HSE06 ΔSCF on r²SCAN+rVV10 geometries gives a surface O atom (bonded to 3 Hf, and to Si of the adsorbate; 1.0 Å below the adsorbate-free surface's top heavy atom) beside reacted SiCl4 (split into Cl3Si (on Hf and O) and Cl (on Hf)) on monoclinic HfO2(-111) hydroxylated to 2.3 bridged and 2.3 terminal OH groups/nm² (coverage 0.76 per nm²) (remark: its lab check passed, but had no case like this; other products may be lower) an O 1s core ionization energy (relative to the vacuum level of the surface with no adsorbate, calibrated using one experimental peak) of 536.20 eV and an O 1s binding energy shift relative to the substrate peak of 1.01 eV.
r²SCAN ΔSCF on r²SCAN+rVV10 geometries predicts that an O atom (in C2H4O; bonded to C, and to Si of the surface) of reacted MeCHO (inserted into a surface Si-O bond) on a-SiO2 with F coverage of 4.1 nm⁻² (coverage 0.69 per nm²) (remark: its lab check passed, but had no case like this; one small patch, and a learned potential made the glass; the surface is metastable, as it has a lower form; other products may be lower) has an O 1s core ionization energy (relative to the vacuum level of the surface with no adsorbate, calibrated using one experimental peak) of 538.46 eV, an O 1s binding energy shift relative to the substrate peak of -0.34 eV, a ΔBE_initial(O 1s) vs. substrate peak of -0.18 eV and an O 1s core-level shift from the substrate line (final-state part only) of -0.16 eV.
HSE06 ΔSCF on r²SCAN+rVV10 geometries predicts that a surface O atom (bonded to H and 2 Al, and to Si of the adsorbate; donating 2 H bonds to O; 0.1 Å above the adsorbate-free surface's top heavy atom) beside intact adsorbed SiF2 on hydroxylated α-Al2O3(0001), with 15.3 bridging OH per nm² (coverage 0.73 per nm²) (remark: its lab check passed, but had no case like this) has an O 1s core ionization energy (relative to the vacuum level of the surface with no adsorbate, calibrated using one experimental peak) of 536.64 eV and an O 1s binding energy shift relative to the substrate peak of 2.48 eV.